Computed values

We ran PBEsol on a S_Sn⁰ center in a sheet of SnS2 (tin(IV) sulfide) (36-atom cell) and found that its IP is 6.7 eV.

When a Bi_Ge center in tetragonal GeSi9 in No. 82 (1 in 4) is calculated with GFN1-xTB (tight binding), the calculated widest gap in the density of states around EF is 0.394 eV and the calculated gap between the highest occupied and lowest unoccupied levels is 0.000 eV.